{"formula": "interstitial H in amorphous Al-Sn-Zn oxide (Al:Sn:Zn = 1:2:4)", "case": "12 sampled sites that can trap electrons, Fermi level at the conduction band minimum", "xc": "DD-PBE0", "remark": "a learned potential made the glass; not checked against measurements", "fraction of sites with thermodynamically stable charge state -1 [%]": 83, "fraction of sites with thermodynamically stable charge state +1 [%]": 17}